When MgSbS (space group No. 31) is calculated with r2SCAN, the mean density of states in a window of roughly ±0.2 eV centred on EF is 0.266 states/eV per atom, the direction-averaged ωp is 3.690 eV and the direction-averaged resistivity scaling figure of merit (ρ0λ) is 27.08 10⁻¹⁶ Ω m².